Calculated properties

Within LAK, orthorhombic Hf4Sr3BaO12 (Amm2, #38) is found to have a computed bandgap of 4.7 eV.
C12H8AgN5O3 (C2) was studied in HSE06+D3(BJ) (remark: doubtful), where its electron effective mass equals 2.38 mₑ.
Within r²SCAN, monoclinic WYAs3 (P21/m, #11) is found to have an E_form of -0.3 eV per atom.
Within MACE-MPA-0 (machine-learned potential), trigonal FeMn (P-3m1, #164) is found to have an E_form of 0.0 eV per atom.
Within optPBE-vdW, B7N5P2 (R3m) (remark: doubtful: it includes the strain energy of another functional's geometry) is found to have an E_form of -0.6 eV per atom.
rhombohedral Ga4Rh2Sc (R-3m, #166) was studied in GGA-PBEsol, where its lowest zone-center optical phonon frequency (negative if imaginary) equals 84.22 cm-1.
monoclinic SnHgSTe (P2/m, #10) was studied in vdW-DF3-opt1, where its DOS near EF (about ±0.2 eV) equals 0.308 states/eV per atom.
Within WC, Co5Ge2Si3 (P2/m) is found to have a DOS near EF (about ±0.2 eV) of 0.626 states/eV per atom, a spin polarization P close to the Fermi level of -10.03 % and a largest on-site spin moment of 0.432 μ_B.
triclinic C13H17F2N5O2Pt (P-1, #2) was studied in SevenNet-0+D3(BJ) (machine-learned potential) (remark: doubtful: it relaxed to a cell whose proportions differ from the given one's by over 8%), where its lowest zone-center optical phonon frequency (negative if imaginary) equals 26.51 cm-1.
Within rev-vdW-DF2, monoclinic Ac4SiGeI4 (P2/m, #10) (ε_biax = +2.4% in the (001) plane) (remark: doubtful) is found to have an electron effective mass of 0.37 mₑ.
Within r²SCAN, tetragonal Ni9MoAs2 (P4/mmm, #123) (ε_biax = +3.6% in the (110) plane) is found to have a DOS near EF (about ±0.4 eV) of 1.007 states/eV per atom, a strain energy of 27.02 meV/atom and a ⟨σ∥⟩ (tension positive) of 10.54 GPa.
Within WC, trigonal Ti2VSiC4 (P3m1, #156) is found to have a DOS near EF (about ±0.2 eV) of 0.452 states/eV per atom.
tetragonal K2Ca2SbBi (P4mm, #99) was studied in GGA-PBEsol, where its θD^el equals 161.1 K.
trigonal Al2GaN2As (P3m1, #156) was studied in PET-OMAD-S (machine-learned potential), where its atomic volume equals 14 Å3/atom.
In2HfBr2I4 (C2/m) (-1.5% biaxial strain in the (100) plane) was studied in GGA-PBEsol, where its atomic volume equals 35 Å3/atom.
tetragonal CoVGe2 (P4/nmm, #129) was studied in GGA-PBEsol, where its atomic volume equals 13 Å3/atom.
monoclinic LiAs3O8 (C2/m, #12) (ε_biax = +1.5% in the (001) plane) was studied in G0W0+BSE, where its Eb (lowest direct exciton) equals 0.631 eV, its energy of the lowest optically active exciton equals 3.737 eV and its index of refraction at 589 nm (excitons included) equals 1.833.
Within SevenNet-0 (machine-learned potential), rhombohedral MgSnPb2Te4 (R-3m, #166) is found to have an atomic volume of 32 Å3/atom.
Within GGA-PBEsol, Zr5WZn2 (I4/mmm) is found to have an E_form of -0.1 eV per atom.
monoclinic C2CuN2Se2 (C2/m, #12) (external pressure of 0.5 GPa) was studied in SOGGA11 (remark: doubtful), where its total magnetic moment per atom equals 0.0 μ_B/atom.
Within PET-OMat-S (machine-learned potential), rhombohedral Sn2NiCu5 (R3m, #160) (remark: without LO-TO splitting) is found to have a maximum zone-center phonon frequency (no LO-TO splitting) of 194 cm-1.
hexagonal Fe3W2P (P63/mmc, #194) was studied in GGA-PBEsol, where its unit-cell parameter a equals 4.717 Å, its c equals 7.276 Å, its density equals 13.41 g/cm³ and its nearest-neighbor distance averaged over all atoms equals 2.405 Å.
Within PET-MAD-S 1.6 (machine-learned potential), monoclinic Ir2Co3Si5 (C2/m, #12) (under uniaxial strain of -0.8% in the [100] direction) is found to have an atomic volume of 12 Å3/atom.
Within LDA, C3H6N8O (P21/c) (at 2 GPa) is found to have a computed bandgap of 3.0 eV.
Within TPSS, cubic TlY3 (Pm-3m, #221) (ε_biax = +0.75% in the (111) plane) is found to have a DOS near EF (about ±0.2 eV) of 1.499 states/eV per atom, a mean carrier speed at the Fermi energy of 2.273 10⁵ m/s, a strain energy of 0.998 meV/atom and a ⟨σ∥⟩ (tension positive) of 0.740 GPa.
Within HSE06+BSE, C7H6FN3O4S2 (P1) is found to have an Eb (lowest direct exciton) of 1.675 eV, an energy of the lowest optically active exciton of 3.251 eV and an index of refraction at 589 nm (excitons included) of 1.867.
cubic VInAgF6 (F-43m, #216) was studied in LDA, where its computed bandgap equals 0.0 eV.
Within GGA-PBEsol, hexagonal LuKO2 (P63/mmc, #194) (external pressure of 10 GPa) is found to have an arithmetic mean of the Voigt and Reuss shear moduli of 72.37 GPa, a Hill-averaged Young's modulus of 184.5 GPa, an elastic stiffness constant C11 of 260.6 GPa, an elastic stiffness constant C12 of 91.64 GPa and an elastic stiffness constant C13 of 76.47 GPa.
monoclinic C22H14N2 (P21/c, #14) was studied in BEEF-vdW, where its computed bandgap equals 2.3 eV.
Within SCAN, AgAlGeO4 (I-4) (I-4 order with 33% unlike pairs) is found to have a computed bandgap of 1.2 eV.
Within LDA, NiPt2Cu5 (Pmmm) is found to have a computed bandgap of 0.0 eV.
Within MS2, tetragonal BiSF (P4/nmm, #129) is found to have a computed minimum vertical band gap of 1.920 eV.